Calculations on a gain peak (mostly the scissor of CH2 bonded to C and Mo) in the infrared difference spectrum (after less before, reacting groups only, field normal to the surface, 20 cm-1 line width) of the step O-MoCl4* + AlEt3 → O-MoEtCl3* + AlEt2Cl (earlier: MoCl5 binds at O-H and loses Cl as HCl) on α-cristobalite SiO2(101) with a single-silanol density of 4.9 nm⁻² (1.6 nm² per periodic cell) with r2SCAN+rVV10 (remark: such values missed their lab check in r2SCAN+rVV10; the product may have lower forms) yield a harmonic wavenumber of 1430 cm-1.